WMo3STe7 (Cm), neutral Te vacancy (site 3 of 7), 24-atom cell, from the pure elements by hybrid DFT (HSE06) (remark: doubtful: it includes the strain energy of another functional's geometry) -> formation energy 3.19 eV
rock-salt SnSe (Fm-3m), Nb substituting for Sn, 1 in 16 by hybrid DFT (HSE06) (remark: doubtful: the moment doesn't fit the electron count, so bands are partly filled on this k-mesh) -> theoretical gap between filled and empty levels 0.000 eV, net spin moment of the cell 3.25 μB, largest spin moment on one atom 2.187 μB
MgAg8In2 (No. 12) by vdW-DF-C09 -> density of states within about 0.4 eV of the Fermi level 0.276 states/eV per atom
Rh2Sn (No. 62), (110) facet, 6.7 Å slab by DFT (r2SCAN) -> surface energy 1.70 J/m2
MgAg2SiSSe3 (Cm), Br substituting for Se (site 1 of 2), 1 in 12 by hybrid DFT (HSE06) -> substitution energy 0.88 eV
LaYRuPd (No. 216), (110) facet, 9.9 Å slab by hybrid DFT (HSE06) -> density of states within about 0.2 eV of the Fermi level 0.430 states/eV per atom
SrInBi2 (No. 123), O_i^×, periodic cell with 32 atoms by DFT-PBEsol -> density of states within about 0.4 eV of the Fermi level 0.460 states/eV per atom
NbNi2 (No. 139), Ni_Nb^×, periodic cell with 27 atoms by DFT-PBEsol -> density of states within about 0.4 eV of the Fermi level 0.759 states/eV per atom
Ga4AlAsSb4 (Cm), neutral Ga vacancy (site 4 of 4), 30-atom cell, from the pure elements by OFR2 (remark: doubtful: it includes the strain energy of another functional's geometry) -> formation energy 2.53 eV
TiAl3N4 (No. 139), (100) facet, 4.1 Å slab by PBEsol+DMFT -> largest lasting moment of a d shell in the paramagnet 0.933 μB, largest instantaneous moment of a d shell 1.417 μB
VO (No. 129), (100) facet, 12.6 Å slab by DFT (LDA) -> density of states within about 0.2 eV of the Fermi level 0.575 states/eV per atom
WP2 (No. 36) by HSEsol -> density of states within about 0.4 eV of the Fermi level 0.121 states/eV per atom
Ca2HfPbO6 (P21/c), (010) surface, 5.8 Å film by DFT (r2SCAN) -> surface energy 1.23 J/m2
K2BaTa3O9 (No. 164), W_Ta (site 2 of 2), on 1 of 6 sublattice sites by DFT (LDA) -> density of states within about 0.4 eV of the Fermi level 0.158 states/eV per atom
YSc3Te8 (No. 5) by PET-MAD-S 1.6 (machine-learned potential) -> shear modulus (Hill average) 21.91 GPa, Young's modulus (Hill average) 56.40 GPa, highest zone-centre vibration of the computed cell 208.2 cm⁻¹, energy of mixing from ScTe2 and YTe2 in the Immm structure 8.916 meV/atom, Poisson's ratio (Hill average) 0.287, longitudinal speed of sound in a polycrystal 3.470 km/s
ordered Ba0.5Ca0.5CuSi (No. 164), (11-20) facet, 8.2 Å slab by DFT (LDA) (remark: doubtful: it includes the strain energy of another functional's geometry) -> surface energy 1.10 J/m2
ordered Cd0.875Hg0.125S (No. 156), Hg_Cd^× (site 7 of 7), 48-atom supercell, elemental reference states by PET-OMat-S (machine-learned potential) -> formation energy 1.06 eV
Ag2Cr2O7 (C2/m), Nb substituting for Cr, 1 in 6 by DFT (r2SCAN) -> lattice constant a 7.218 Å, lattice constant b 8.975 Å, lattice constant c 5.046 Å, mean distance from the doped site to its 4 nearest neighbours 1.864 Å, change in volume per atom 0.789 %
MgPb2S2Se (P3m1), (11-20) surface, 10.1 Å film by DFT (LDA) -> electron affinity 4.06 eV
Hg2Zn4S2Te3Se (No. 8) by MACE-MPA-0 (machine-learned potential) -> formation energy -0.41 eV/atom
TiAuAl (No. 216) by DFT (r2SCAN) -> theoretical smallest direct gap 1.022 eV
RbK2I3 (No. 164), V_I^× (next to 3 K and 3 Rb), periodic cell with 24 atoms by r²SCAN+D3(BJ)-ATM -> theoretical widest gap near the Fermi level 3.380 eV, theoretical gap between filled and empty levels 0.354 eV
CrIr2Rh (No. 40) by TM -> density of states within about 0.4 eV of the Fermi level 0.875 states/eV per atom, spin polarisation near the Fermi level 36.43 %, largest spin moment on one atom 1.412 μB
RuSe2 (No. 12), 2D sheet, 3 ML by HSE06+D3 -> theoretical smallest direct gap 1.080 eV
FeRh2Al8 (Immm), (001) surface, 5.3 Å film by PBEsol+DMFT (remark: not the ground state) -> largest lasting moment of a d shell in the paramagnet 0.531 μB, largest instantaneous moment of a d shell 1.827 μB, mass enhancement of the quasiparticles 1.283
Ga2Al4P3Sb3 (No. 115) by PET-MAD-S 1.6 (machine-learned potential) -> elastic constant C44 46.22 GPa, Poisson's ratio (Hill average) 0.259, Vickers hardness (empirical estimate) 5.418 GPa
RbKAgAs (No. 11) by hybrid DFT (HSE06) (remark: doubtful: it includes the strain energy of another functional's geometry) -> formation energy -0.43 eV/atom
Te (No. 221) by HSE12s+SOC -> density of states within about 0.2 eV of the Fermi level 0.510 states/eV per atom, mean Fermi velocity 15.67 10⁵ m/s
YZn12 (C2/m), Mg substituting for Zn (site 3 of 3), 1 in 24 by SOGGA -> density of states within about 0.4 eV of the Fermi level 0.230 states/eV per atom
MnS2 (P-3m1), sheet, 1 layer by r²SCAN+rVV10 -> largest spin moment on one atom 3.103 μB, orbital moment of the most magnetic element -0.001 μB
CoTi2S4 (No. 12), (100) facet, 16.4 Å slab by PBEsol+DMFT -> largest lasting moment of a d shell in the paramagnet 0.603 μB, largest instantaneous moment of a d shell 1.600 μB, mass enhancement of the quasiparticles 1.592
BaV2F6 (P-31m), (11-20) surface, 8.3 Å film by hybrid DFT (HSE06) (remark: not the ground state) -> theoretical band gap 2.65 eV